DFT results

## an isolated pair of neutral N and Mo atoms, lowest electronic state found, relative to the separate atoms
scalar-relativistic ωB97M-V results
remark: not checked against measurements
interaction energy at a separation of 0.15 Å: 9686.5 eV
interaction energy at a separation of 0.2 Å: 5702.0 eV
interaction energy at a separation of 0.25 Å: 3625.2 eV
interaction energy at a separation of 0.3 Å: 2381.3 eV
interaction energy at a separation of 0.35 Å: 1617.8 eV
interaction energy at a separation of 0.4 Å: 1136.6 eV

## C in Fd3̄m, copper at a substitutional site (Cu_{C}), total magnetization (μB): 2 for q = +1, 3 for q = 0
HSE06 + one-dimensional multiphonon theory results
remark: the spin is unsure; from an extrapolated curve; other routes probably dominate; such values missed their lab check badly, and real capture can be far faster
direct NMP hole capture cross section, 300 K, charge state 0: 6.2e-20 cm²
direct NMP hole capture cross section, 150 K, charge state 0: 1.6e-20 cm²
direct NMP hole capture cross section, 450 K, charge state 0: 2.9e-19 cm²
nonradiative hole capture coefficient at 300 K, direct multiphonon emission, for a centre initially in charge state 0: 9.2e-13 cm³/s
E_a of the hole-capture cross-section σ_p(T) around 300 K (initial charge state q = 0): 0.08 eV

## zinc-blende ZnSe in F4̄3m, cobalt on the zinc site (Co_{Zn})
DFT (r2SCAN) results
unpaired-spin count for q = 0: 3
unpaired-spin count for q = -1: 2
local magnetic moment on the Co atom in charge state 0, within its PAW sphere: 2.44 μB
local magnetic moment on the Co atom in charge state -1, within its PAW sphere: 1.86 μB

## V_O filled by one H in amorphous Ga-Zn-O, Ga:Zn = 2:1, two H–Ga bonds (1.71 Å, 1.72 Å), first O neighbour of H at 2.50 Å, defect in the 0 charge state
DFT (r2SCAN) results
remark: a learned potential made the glass
Bader charge of the hydrogen atom: -0.45 e

## amorphous 10:1:1 indium-gallium-zinc oxide, O atom (neighbours In at 2.09 Å (which has 5 O), In at 2.16 Å (6 O), In at 2.19 Å (6 O), In at 2.38 Å (5 O)), defect-free quenched configuration #4, spectral broadening 1 eV, measured ZnO peak used as the energy calibration standard
r2SCAN with a full core hole results
remark: such values missed their lab check; a learned potential made the glass
oxygen K-edge photoabsorption onset (defined by σ reaching 0.25 Mb): 531.86 eV
spectral centroid E_c of the oxygen K-edge absorption in the range 528 to 548 eV: 538.08 eV
photon energy of the 1st of 2 absorption maxima at the oxygen K edge: 533.5 eV
energy position of oxygen K-edge XANES peak 2 of 2: 539.1 eV

## isolated H⁰–Cr⁰ atom pair, lowest-lying electronic state obtained
scalar-relativistic r2SCAN results
energy of the next electron configuration found above the lowest at 0.07 Å separation: 0.93 eV
energy of the next electron configuration found above the lowest at 0.4 Å separation: 0.90 eV
energy of the next electron configuration found above the lowest at 0.45 Å separation: 0.81 eV
energy of the next electron configuration found above the lowest at 0.5 Å separation: 0.73 eV
energy of the next electron configuration found above the lowest at 0.6 Å separation: 0.69 eV
energy of the next electron configuration found above the lowest at 0.7 Å separation: 0.83 eV

## amorphous 1:1:4 indium-gallium-zinc oxide, O atom (bonded to 1 Ga and 2 Zn; 3.98 Å from the defect) at an O vacancy holding one H (charge -1; as H on metal; the missing O was bonded to 1 In and 3 Zn; nearest metals Zn at 1.6 Å, Zn at 1.8 Å, In at 2.0 Å, Zn at 2.1 Å and Zn at 3.5 Å)
DFT (r2SCAN) results
remark: not checked against measurements; a learned potential made the glass; it may ionize in a larger cell; metals trap two of the electrons, and in HSE06 such forms are almost never as stable as charge +1; without the cell's charged background, about 0.2 eV higher per unit of positive charge; with the core hole its sign may differ
initial-state O 1s core-level binding energy shift relative to the O average in the defect-free film: -0.41 eV
change in the atom's initial-state O 1s binding energy on introducing the defect: 0.07 eV

## amorphous In-Ga-Zn oxide (In:Ga:Zn = 1:2:1), O atom (bonded to 2 In and 2 Ga; 3.66 Å from the defect) at an O vacancy holding one H (charge +1; as H on metal; the missing O was bonded to 1 In, 2 Ga and 1 Zn; nearest metals Ga at 1.8 Å, In at 2.0 Å, Ga at 2.5 Å, Zn at 2.6 Å and Ga at 3.7 Å)
LAK on r2SCAN geometries results
remark: such values missed their lab check; a learned potential made the glass
¹⁷O quadrupole coupling constant (C_Q): 2.16 MHz